DFT results

We ran vdW-DF2 on monoclinic Al₃S₄ (C2/m) (remark: doubtful: it includes the strain energy of another functional's geometry) and found that its ΔEf is -1.1 eV/atom.
When orthorhombic In₂Al₃N₄Sb (Imm2) is calculated with MS1, the V/N is 15 Å^3/atom.
When tetragonal MoPt₄Ni₄ (I4/mmm) is calculated with PBEsol, the lattice constant a is 7.895 Å, the lattice constant c is 3.795 Å, the density is 15.60 g/cc and the nearest-neighbor distance averaged over all atoms is 2.609 Å.
We ran optB88-vdW on orthorhombic C₂H₆IP (Pbca) and found that its V/N is 14 Å^3/atom.
When TaW4Cr4 (I4/mmm) (at 9 GPa) is calculated with PBEsol, the calculated band gap is 0.0 eV.
When cubic CaPtSn (P2₁3) is calculated with SG4, the V/N is 26 Å^3/atom.
We ran TASK on monoclinic PtV₂S₆ (C2/m) (under 6 GPa) and found that its density of states N(E) averaged over approximately EF ± 0.2 eV is 0.148 states/eV per atom.
When orthorhombic TiAu₃ (Pmmn) is calculated with vdW-DF-cx, the reflectance R at λ = 589 nm is 45.93 %, the 589 nm refractive index is 3.337, the optical extinction coefficient at a wavelength of 589 nm is 2.424, the 193 nm refractive index is 1.138 and the optical extinction coefficient at a wavelength of 193 nm is 1.994.